## (11-23)-oriented La2Rh3Ge surface (space group R-3m)
r2SCAN meta-GGA results
work function: 3.10 eV

## (10-11)-oriented V2Ru3In surface (space group P-3m1)
r2SCAN meta-GGA results
work function: 4.11 eV

## (21-30)-oriented NiAs-type PtBi surface
r2SCAN meta-GGA results
work function: 4.31 eV

## In3Te4 (space group P-3m1), (0001) surface
r²SCAN+rVV10 results
work function: 4.11 eV

## (100)-oriented Ag surface
r2SCAN meta-GGA results
work function: 4.23 eV
measured: work function = 4.65 eV (single crystal, (100) face, photoemission)

## Sr5Si3 (space group I4/mcm), (112) surface
r2SCAN meta-GGA results
work function: 2.10 eV

## (10-10)-oriented hcp Co surface (space group P63/mmc)
r2SCAN meta-GGA results
work function: 4.74 eV
measured: Co (P63/mmc): work function = 4.97 eV (photoelectric)

## (111)-oriented Nb3V surface (space group Fm-3m)
r2SCAN meta-GGA results
work function: 3.71 eV